First-principles data

With r2SCAN+rVV10, we obtain for POCl$_{2}$F in Cmc2$_{1}$ a computed direct band gap of 5.63 eV.
With PBEsol with each end's own U, and no V, we obtain for olivine LiMnPO$_{4}$ (element: Li) a mean voltage for removing all the Li, by PBEsol+U of 4.71 V.
With r2SCAN, averaged at 300 K, we obtain for Zn$_{3}$BeTe$_{4}$ in P$\bar{4}$3m an average effective mass of holes of 0.53 m_0.
With r2SCAN+U, we obtain for LiEuN in P4$_{2}$/mmc an E(trivalent) − E(divalent) of 0.32 eV per ion and a divalent-to-trivalent volume collapse of 8.1 %.
With HSE06's form, relaxed, we obtain for an oxygen dopant on a nitrogen site in GaAlN$_{2}$ in P3m1 a defect donor level below the conduction band minimum (hybrid functional, relaxed) of 0.20 eV, an acceptor ionization energy E$_{A}$ − E$_{VBM}$ of the defect from hybrid DFT with structural relaxation of 4.54 eV and an energy separation between the deepest defect level and the closer band edge in the relaxed hybrid-DFT calculation of 0.20 eV.
Calculations on GaAl3N4 in I-42m with r2SCAN yield a volumetric mass density of 4.03 g/cc, an energy above the lowest-energy combination of other phases of 19 meV/atom and a cohesion energy of 5.46 eV atom⁻¹.
With r2SCAN, we obtain for LiMnSiO$_{4}$ in P2$_{1}$2$_{1}$2$_{1}$ a largest atomic magnetic moment of 3.23 μB, a net magnetization of 0.00 T and a min(E$_{non}$-FM) − E$_{FM}$ of -22 meV per magnetic atom.
With r2SCAN, we obtain for RbPdF3 in Pm-3m a net spin moment of 0.00 μB/atom.
With an eight-band fit to HSE06 with spin-orbit coupling, we obtain for cubic InAs in F$\bar{4}$3m an effective Kane energy in the fit to HSE06's bands of 17.60 eV, a mass of the lowest empty band at Γ in the fit to HSE06's bands of 0.021 m₀ and a heavy holes' mass along [100] in the fit to HSE06's bands of 0.36 m₀.
With r2SCAN, we obtain for cubic ZnSe an E$_{F}$ − E$_{V}$ at the p-type doping limit of -0.49 eV and an E$_{C}$ − E$_{F}$ at the n-type doping limit of -0.15 eV.
Calculations on MgO in Fm-3m with r2SCAN yield an E$_{F}$ − E$_{V}$ at the p-type doping limit of 0.13 eV and an E$_{C}$ − E$_{F}$ at the n-type doping limit of 0.51 eV.
Calculations on cubic SrMoO$_{3}$ with r2SCAN yield a net spin moment of 0.00 μB/atom.
With LDA, we obtain for beta-Sn in I4$_{1}$/amd a dimensionless screened Coulomb repulsion μ of 0.22, a μ* (ħω_ph = 25 meV) of 0.09 and a μ$_{s}$ (repulsion due to spin fluctuations) of 0.05.
With r2SCAN, we obtain for rock-salt EuS in Fm$\bar{3}$m a largest atomic magnetic moment of 6.79 μB, a net magnetization of 1.61 T, a magnitude of the spin polarisation P at the Fermi energy of 87 % and a min(E$_{non}$-FM) − E$_{FM}$ of 27 meV per magnetic atom. In the lab, EuS (Fm-3m) shows a saturation magnetisation of 1.49 T.
Calculations on Eu2MgH6 in P-3m1 with r2SCAN yield a net spin moment of 1.56 μB/atom.
Calculations on rhombohedral CsGeBr3 in R3m (temperature: 800) with PET-MAD corrected by r2SCAN, by classical dynamics at 300 K yield a coefficient of linear thermal expansion (CLTE) at 300 K from MD simulations using a DFT-corrected machine-learning potential of 69.6 ppm/°C.
With r2SCAN, we obtain for SrLaNiFeO$_{6}$ in R3 a largest atomic magnetic moment of 2.79 μB, a net magnetization of 0.52 T, a magnitude of the spin polarisation P at the Fermi energy of 100 % and a min(E$_{non}$-FM) − E$_{FM}$ of 39 meV per magnetic atom.
With r2SCAN, we obtain for CuPt-ordered InGaP$_{2}$ in R3m a volumetric mass density of 4.45 g/cc, an energy above the lowest-energy combination of other phases of 42 meV/atom and a cohesion energy of 3.41 eV atom⁻¹.
With r2SCAN, we obtain for MgZn$_{2}$O$_{3}$ in R3m (gap: 3.96, wavelength: 222) an α(222 nm) of 15.61 per μm and a computed Kane energy E$_{P}$ of the lowest direct interband transition of 3.09 eV.
With GW (G₀W₀@r2SCAN), we obtain for wurtzite AlN in P63mc (start: r²SCAN) a computed bandgap of 6.37 eV. Experimentally, AlN (P63mc) has a band gap of 6.0 eV (hexagonal).
With r2SCAN, we obtain for CsSiI3 in R3m a heat of formation of -0.81 eV atom⁻¹.
Calculations on cubic SrVO3 in Pm-3m with r2SCAN yield a volumetric mass density of 5.47 g/cc, an energy above the lowest-energy combination of other phases of -16 meV/atom, a cohesion energy of 6.04 eV atom⁻¹ and a N(E$_{F}$) of 0.27 per eV per atom.
Calculations on β-Ga$_{2}$O$_{3}$ in C2/m (share: 35.5) with HSE06's form, relaxed yield a hybrid-functional self-trapping energy of a hole at the hybrid-relaxed geometry of 0.64 eV and a depth of the self-trapped hole (STH) level in hybrid DFT with structural relaxation of 2.15 eV.
Calculations on zinc-blende GaP in F-43m with DD-r2SCANH with spin-orbit coupling yield a computed bandgap of 2.33 eV. When it is measured, the band gap is 2.25 eV (p-type).